* Mo(cyclo[CCHCHCHCHCH]) adsorbed on Mo/Si-terminated tetragonal MoSi2(110): rev-vdW-DF2 (remark: this method missed its lab check) formation energy (against Mo(s), CH4(g) and H2(g)) 6.50 eV
* underdense amorphous InGaZnO4 of density 4.75 g/cm³, O atom (bonded to 1 Ga and 2 Zn; 2.92 Å from the defect) at interstitial H (charge +1; as a hydroxyl; nearest metals Ga at 2.2 Å, Zn at 2.3 Å, Zn at 2.4 Å, In at 3.1 Å and Ga at 3.1 Å): HSE06 on r2SCAN geometries (remark: such values missed their lab check; a learned potential made the glass; includes a lasting rearrangement of the glass) quadrupole coupling C_Q of ¹⁷O 5.07 MHz
* Nb(SH)(g) dissociating to Nb(g) and SH(g): r2SCAN-D4//ωB97X-D3(BJ) (remark: not checked against measurements) bond dissociation energy at 0 K 3.55 eV
* Mo(110) (clean) vs. a-SiO2 (4.1 OH nm⁻²), initial uptake of Mo(C6H6)2 after the inhibitor acetylacetone (enol) (100 Pa; a layer with a one-molecule gap in each cell wherever it stays), precursor at 10 Pa: transition-state theory on optB88-vdW//r2SCAN+rVV10 (no better than guessing on published processes) (remark: r2SCAN+rVV10 missed its lab check on sticking probabilities; first steps on ideal surfaces, not a film's selectivity; one patch of a glass that a learned potential made; the limits are for a further step that takes 1 s or no time; the slab has a lower form; this approach missed its lab check on selectivity; uptake on Mo(110) is rough; uptake on SiO2 may be too low) lower limit of log10 of the uptake rate on Mo(110) over that on SiO2 (150 °C) -21.0, lower limit of log10 of the uptake rate on Mo(110) over that on SiO2 (250 °C) -17.5, lower limit of log10 of the uptake rate on Mo(110) over that on SiO2 (350 °C) -14.8, upper limit of log10 of the uptake rate on Mo(110) over that on SiO2 (150 °C) -17.7, upper limit of log10 of the uptake rate on Mo(110) over that on SiO2 (250 °C) -11.8, upper limit of log10 of the uptake rate on Mo(110) over that on SiO2 (350 °C) -7.7
* F interstitial in amorphous In-Ga-Zn-O (In:Ga:Zn = 4:2:3), at a site where it rests at charge -1 as a fluoride ion, with F bonded to In at 2.25 Å, In at 2.31 Å, In at 2.47 Å, Fermi level at the conduction band minimum, against ½F2: HISS (remark: a learned potential made the glass; not checked against measurements; one site in one model) formation energy (charge -1) -3.75 eV
* Si + Pt system (two neutral atoms in free space), lowest electronic state found: scalar-relativistic r2SCAN highest occupied orbital energy (0.25 Å apart) -4.39 eV, highest occupied orbital energy (0.3 Å apart) -3.87 eV, highest occupied orbital energy (0.35 Å apart) -4.48 eV, highest occupied orbital energy (0.4 Å apart) -5.44 eV, highest occupied orbital energy (0.45 Å apart) -5.72 eV, highest occupied orbital energy (0.5 Å apart) -5.99 eV
* the reaction MoHCp2* → MoH(Cp)* + (Cp)* on Mo/N-terminated β-Mo2N(001): optB88-vdW//rev-vdW-DF2 (remark: the same calculation in rev-vdW-DF2 missed its lab check; no saddle, as the path falls straight to the products; the top lies below the separated reactants or products) energy of the proposed path's top above the adsorbed reactant -0.07 eV
* clean Cu(111) surface, reaction Ru(EtCp)(NC4H4) → C11H12NRu* + H* (by C-H scission; Ru(EtCp)(NC4H4) = (ethylcyclopentadienyl)(pyrrolyl)ruthenium), 0.88 nm² cell, gas at 10 Pa: transition-state theory on optB88-vdW//r2SCAN+rVV10 (remark: r2SCAN+rVV10 missed its lab check on sticking probabilities; a lower, reacted state exists; crowded by its periodic images; with estimated vibrations) Arrhenius activation energy of the reaction from the adsorbed state (250 °C) 1.73 eV, log10 of the rate constant of the reaction from the adsorbed state in s⁻¹ (250 °C) -3.0, log10 of the reverse rate constant in s⁻¹ (250 °C) 1.0, log10 of the reaction probability per collision (250 °C) -7.5
* dried amorphous SiO2, with strained, exposed Si and 1.4 free OH per nm², intact adsorbed MeSO3H, coverage 0.69 per nm²: r2SCAN on r2SCAN+rVV10 geometries (remark: one small patch, and a learned potential made the glass; the surface is metastable, as it has a lower form; at best metastable, as a reacted form is lower) shift of the vacuum level by the adsorbate (relative to the adsorbate-free surface) -0.30 eV
* HF2⁻-induced Si–O scission of Si(NH2)(OH)2-OSiH3 (SiON cluster model) in water, 3 further explicit waters, etchant at 1 mol/L, associative path: DLPNO-CCSD(T)/CBS//B3LYP-D4 plus ωB97M-V/SMD solvation (remark: this method missed its lab check) Gibbs energy of the product complex relative to the separated reactants (25 °C) -18.1 kJ/mol
* Mo(CO)6/Si(100)-(2×1)-H (one H bonded to each dimer atom), coverage 0.85 per nm², intact: r2SCAN+rVV10 net Bader charge on the adsorbate -0.05 e, vacuum level shift on adsorption -0.02 eV
* pseudomorphic Cu/Rh(110): rev-vdW-DF2 (remark: the same calculation in r2SCAN+rVV10 missed its lab check on wetting) energy per atom to add monolayer 1 from the unstrained bulk metal (negative if it wets) -0.41 eV, energy per atom to add monolayer 2 from the unstrained bulk metal -0.05 eV, energy per atom to add monolayer 3 from the unstrained bulk metal 0.05 eV, change in surface energy from the first monolayer, against the bulk metal -0.64 J/m², binding energy per atom of the first monolayer against free atoms (positive if bound) 4.01 eV, energy per atom to bury the first monolayer under the substrate's top layer 0.62 eV
* Sc2RuSi2 (C2/m, #12), r2SCAN structure, axes b < c < a: LAK + Boltzmann transport with a constant relaxation time (remark: the same calculation in r2SCAN missed its lab check on Hall coefficients for a constant mean free path; a component's sign depends on the scattering that is assumed; so anisotropic that a polycrystal's value can lie far from the mean) ordinary weak-field Hall coefficient at 295 K (negative if electron-like) (averaged over directions) 7.74 ×10⁻¹⁰ m³/C
* RhAl (Pm-3m), Mg on Rh's site at the antiphase boundary on (110), with a shift of 1/2[1-11], after sliding sideways from the ideal structure: PBEsol on r2SCAN geometries (remark: not checked against measurements) segregation energy (on the site nearest the fault plane, negative if bound) -1.163 eV
* HfBe5 (P6/mmm), r2SCAN structure: HSE06 ballistic conductance per area (across the (0001) plane) 0.345 ×10¹⁵ S/m², ballistic conductance per area (across the (10-10) plane) 0.430 ×10¹⁵ S/m², ballistic conductance per area (across the (11-20) plane) 0.427 ×10¹⁵ S/m², ballistic conductance per area (across the (10-11) plane) 0.398 ×10¹⁵ S/m²
* NH2N(ads) → NHN(ads) + H(ads) on the Mo(110) surface: r2SCAN+rVV10//rev-vdW-DF2 (remark: not checked against measurements) reaction energy (each species adsorbed separately) -0.71 eV